{"formula": "clean Si(001)-2×1, strained by +1.5% in its plane", "case": "reaction Si2H6(g) → SiH3* + SiH3* (dissociative adsorption; the two halves go to the two atoms of one dimer) at whichever two nearby dimer atoms give the lowest path (bare Si and bare Si), 2.44 nm² cell", "xc": "transition-state theory on HSE06-D3(BJ)//r2SCAN+rVV10", "remark": "r2SCAN+rVV10 missed its lab check on barriers; a lower path may exist", "log10 of the rate of crossing the barrier in s⁻¹ (from the gas at 1 Torr, per free site, 400 °C)": 2.1, "log10 of the rate of crossing the barrier in s⁻¹ (from the gas at 1 Torr, per free site, 600 °C)": 2.1, "log10 of the rate of crossing the barrier in s⁻¹ (from the gas at 1 Torr, per free site, 800 °C)": 2.1, "log10 of the rate of crossing the barrier in s⁻¹ (from the gas at 1 Torr, per free site, 1000 °C)": 2.2, "log10 of the rate constant of crossing the barrier in s⁻¹ (from the adsorbed state, 400 °C)": 8.0, "log10 of the rate constant of crossing the barrier in s⁻¹ (from the adsorbed state, 600 °C)": 9.0}